Calculated properties

the aqueous equilibrium C4H16N3³⁺ ⇌ C4H15N3²⁺ + H⁺, ligand, in any protonation state: diethylenetriamine by DLPNO-CCSD(T)/CBS//B3LYP-D4 plus ωB97M-V/SMD solvation with no outer waters and a literature proton hydration energy (remark: the same calculation in ωB97M-V/SMD missed its lab check; the method's mean absolute error on like measurements is 3.2 log units) → pK_a at 25 °C 2.3